DFT results

2H-WSe2 (P63/mmc, hexagonal), C_{Se}, in the growth that favours it most, with chemical potentials relative to the elements of 0 eV for C and -0.72 eV for Se
functional: r2SCAN+rVV10 with HSE06 band edges
remark: the defect may not keep this charge in a larger cell; not checked against measurements
formation energy (charge -2, Fermi level at VBM): 5.14 eV

amorphous HfO2 with 6.7 OH/nm², tetrakis(dimethylamido)hafnium adsorbed on a full inhibitor layer of methoxytrimethylsilane (bound by SiMe3(OMe) + H* → SiC3H9* + CH4O; 2.5 per nm²), less one molecule per cell,, 1.19 nm² cell, gas at 10 Pa
functional: transition-state theory on rev-vdW-DF2//r2SCAN+rVV10
remark: not checked against measurements; one patch of a glass that a learned potential made; with estimated vibrations
log10 θ_eq of the intact molecule at 250 °C, neglecting reactions: -8.1

breakdown of CCHCHCCHC already adsorbed on iridium (111) into CHCCHCHC* and adsorbed C
functional: optB88-vdW//rev-vdW-DF2
remark: not checked against measurements
energy of reaction with all species adsorbed separately: 0.20 eV

SiCl4 on GaN(0001), top Ga atoms three-quarters NH2-terminated and one-quarter NH3-terminated, coverage 0.95 per nm², intact
functional: RPA@PBEsol//r2SCAN+rVV10
remark: not checked against measurements; the slab has an unscreened polarization field; at best metastable, as a reacted form is lower in r2SCAN+rVV10
E_ads (negative for stable adsorption): -0.28 eV

2×1-reconstructed Si(100) surface with each dimer atom capped by a single hydrogen atom, reaction Si-H* + Si2H6 → Si-SiH3* + SiH4 (ligand exchange on a hydrogen-ended surface), 1.18 nm² cell
functional: r2SCAN+rVV10
saddle-point distance R(H···Si) of the bond formed in the reaction: 1.84 Å
Si-Si distance at the transition state (a bond that the reaction forms): 2.46 Å
saddle-point distance R(Si···H) of the bond broken in the reaction: 1.86 Å
Si-Si distance at the transition state (a bond that the reaction breaks): 2.48 Å
lower limit on ν_i of the TS imaginary mode: 726 1/cm

3C-SiC (F-43m, cubic), (P_{Si}–V_{C}) defect complex, in its lowest form at each charge
functional: DFT-r2SCAN
remark: not checked against measurements
lowest principal value of the elastic dipole tensor for q = +2, E_F = E_VBM (positive = expansive): -6.3 eV
elastic dipole P_mid (intermediate eigenvalue, positive for outward expansion of the crystal), charge +2, E_F = VBM: -6.3 eV
most positive principal value of the elastic dipole tensor for charge state +2, Fermi level pinned at the VBM (positive for an expansive defect): 7.8 eV

Ru(10-11) with adsorbed Al(CH3)
functional: rev-vdW-DF2
nearest-neighbour Al_ads–Ru_surf distance: 2.58 Å
length of the Al–C bond in the adsorbed state: 1.96 Å
length of the C–H bond in the adsorbed state: 1.10 Å

amorphous oxide with a metal composition of In:Ga:Zn = 3:1:2, Zn atom (bonded to 4 O; 2.18 Å from the defect) at interstitial H (charge +1; as a hydroxyl; nearest metals Zn at 2.2 Å, Ga at 2.5 Å, In at 2.6 Å, In at 2.9 Å and In at 2.9 Å)
functional: DFT-r2SCAN
remark: such values missed their lab check; a learned potential made the glass
⁶⁷Zn NMR quadrupolar coupling parameter C_Q: -16.8 MHz
EFG asymmetry parameter η: 0.74

the gas-phase ion-pair formation e⁻ + OsOCl3 → OsOCl2⁺ + Cl⁻ + e⁻
functional: PBE0-D3(BJ)//ωB97X-D3(BJ)
remark: not checked against measurements
0 K thermochemical threshold energy: 8.23 eV

AlBr2I(a) → AlBrI(a) + Br(a) on the Al-terminated (110) face of Al3Ta
functional: rev-vdW-DF2
Al–Br distance in the transition state, breaking bond: 4.87 Å
magnitude of the imaginary vibrational wavenumber at the saddle point, slab kept rigid: 13 1/cm
total net Bader charge of the adsorbed species in the TS geometry: -1.17 e
zero-point vibrational energy correction to the forward reaction barrier: -0.01 eV

amorphous SiO2 with 4.1 OH/nm², reaction O-H* + SiH3(NSi2H6) → O-SiH2(NSi2H6)* + H2, 1.45 nm² cell
functional: r2SCAN+rVV10
remark: one patch of a glass that a learned potential made; the slab has a lower form
d(Si–O) of the new bond in the product: 1.66 Å
d(H–O) of the new bond in the product: 0.97 Å

amorphous indium zinc oxide with an atomic In:Zn ratio of 1:5, Zn atom (bonded to 4 O; 3.92 Å from the defect) at an O vacancy (charge +2; the missing O was bonded to 4 Zn; nearest metals Zn at 1.9 Å, Zn at 2.3 Å, Zn at 2.3 Å, Zn at 2.6 Å and Zn at 3.1 Å)
functional: HSE06 on r2SCAN geometries
remark: such values missed their lab check; a learned potential made the glass; the sign means little, as η is near 1
⁶⁷Zn NMR quadrupolar coupling parameter C_Q: -19.7 MHz

a shorted capacitor of wurtzite Al0.67Sc0.33N (0001) between Al(111) electrodes, 8 cation planes thick, ordered alloy with zigzag chains of the rarer cation, fcc Al strained to fit the film, abrupt single-domain model, with 1/3 N removed and 1/3 O added for each outermost cation at its top interface, at the top electrode
functional: LDA on r2SCAN+rVV10 geometries
remark: the same calculation in r2SCAN+rVV10 missed its lab check; an electrode reconstructed; a band edge may be pinned at the Fermi level; includes any change in the interface's bonding
Δφ_Bn on switching P from pointing toward the electrode to pointing away from it: 0.37 eV

V_O defect in the interface region of a-Al2O3 on a-InGaZn4O7, 3.9 Å into the amorphous Al2O3 from interface 2, at a site bonded to 4 Al
functional: DFT-HSE06
remark: one site in one model; one charge is only metastable; this method missed its lab check; includes rebonding
Franck–Condon (vertical) transition level from charge 0 to +1, above E_v of a-InGaZn4O7: 1.83 eV
E(q = +1, geometry of q = 0) − E(q = +1, relaxed geometry): 1.71 eV
ΔQ = (Σ m_i ΔR_i²)^½ between charge states +1 and 0: 3.7 amu^½ Å

amorphous In-Ga-Zn oxide (In:Ga:Zn = 2:2:1), O atom (bonded to 1 In and 2 Ga at 1.81 to 2.18 Å), defect-free, quenched sample 1
functional: r2SCAN with semicore states
remark: such values missed their lab check; a learned potential made the glass
¹⁷O NMR quadrupolar coupling parameter C_Q: 6.12 MHz

SiH2OC(CH3)(CHC(CH3)(O))/IrSi(011) (Si-terminated, cell axes b < a < c)
functional: rev-vdW-DF2
remark: some starts fell apart, so it may be short-lived
length of the O–Si bond in the adsorbed state: 1.65 Å
d_max(Si-H) within the adsorbate: 1.85 Å

aqueous half-reaction [Sn(C6H4O2)(OH)2(H2O)2] + 2 H⁺ + 2 e⁻ ⇌ [Sn(C6H4O2)(H2O)2] + 2 H2O, ligand, in any protonation state: catecholate
functional: ωB97M-V/SMD//B3LYP-D4 with no outer waters
remark: this method missed its lab check; the method's mean absolute error on like measurements is 0.49 V
standard electrode potential vs SHE: 0.32 V

amorphous Ga-Zn oxide (Ga:Zn = 2:1), O atom (bonded to 2 Ga and 2 Zn at 1.91 to 2.07 Å), defect-free, quenched sample 2
functional: DFT-r2SCAN
remark: such values missed their lab check; a learned potential made the glass; the sign means little, as η is near 1
¹⁷O NMR quadrupolar coupling parameter C_Q: 2.58 MHz
EFG asymmetry parameter η: 0.90

hydroxylated wz-ZnO(0001) with 5.6 bridging OH per nm², reaction O-H* + WF6 → O-WF5* + HF (first ligand exchange), 1.08 nm² cell
functional: r2SCAN+rVV10
remark: the polar slab has an unscreened field
zero-point energy correction to the transition-state energy relative to the separated reactants: 0.01 eV
zero-point correction to ΔE_rxn, from the separated reactants to the separated products: -0.01 eV

reaction Rh(PF3)* → Rh* + PF3* on Rh(111) precovered with 3.0 PF3 per nm², 1.01 nm² cell
functional: RPBE//rev-vdW-DF2
remark: this method puts whole depositions too far uphill
energy of reaction with all species adsorbed separately: 0.00 eV

protonolysis reaction Ni(CH2CHCH2)2(g) + HCl(g) → Ni(CH2CHCH2)Cl(g) + CH3CHCH2(g)
functional: CCSD(T)//ωB97X-D3(BJ)
remark: the same calculation in ωB97M-V missed its lab check on transition metals' reaction enthalpies; a large T1 diagnostic
enthalpy change of the reaction at 298 K: -21.0 kJ/mol

β-MoSi2, Ti_{i}
functional: r2SCAN with HSE06 band edges
remark: an unsure finite-size correction; a lower state may be missing; this method missed its lab check on levels
zero-phonon line energy E_ZPL for capture of a hole by the defect with charge +1: 0.28 eV
Franck–Condon relaxation energy on hole trapping by the +1 charge state: 0.09 eV
300 K emission peak width (FWHM) for capture of a VBM hole by the +1 charge state: 0.16 eV

a-SiCN:H with 39 at.% H (modeled as Si36N22C28H54), reaction Si-C + HBr → Si-Br + H-C of one molecule with one Si-C bond, at one 1.91 Å bond picked as typical, with the attacked Si bonded to 1 N and 3 C, and the leaving C to 4 Si at angles of 99°, 102° and 108° to the bond
functional: r2SCAN+rVV10
remark: this method missed its lab check on reaction energies; the glass is a bond-switching model; the molecule splits at another bond first
Δ_rE relative to the infinitely separated molecule and glass, negative if exoergic: 0.39 eV

dissociative attachment of a free electron to IrOI2 (gas phase, products IrI2⁻ and O)
functional: ωB97M-V//ωB97X-D3(BJ)
remark: not checked against measurements; unsure, as CCSD(T) disagrees; includes a large, rough spin-orbit shift
0 K thermochemical threshold energy: 0.75 eV